DFT results

a learned potential (on structures that it relaxed and DFT didn't) run on ordered Cd0.75Zn0.25O (P-43m, #215), ion: O, by: vacancy, directions: 3 finished: Em(V_O) for 3D percolation (MLIP) = 0.96 eV